According to r2SCAN, CuAlSeTe [Cc] has a lattice constant a of 8.227 Å, a lattice constant b of 8.224 Å and a lattice constant c of 7.035 Å.
According to PBEsol, PuSe [Pm-3m] has a lattice constant a of 3.515 Å.
According to rVV10, Nb2W2S5Te3 [Pm] has a lattice constant a of 5.945 Å, a lattice constant b of 3.428 Å and a lattice constant c of 13.19 Å.
According to r2SCAN, Ga_Zn in Mn3ZnC [Pm-3m] (1 of 7 replaced) has a lattice constant a of 3.973 Å, a mean distance from the doped site to its 12 nearest neighbours of 2.807 Å and a change in volume per atom of 0.192 %.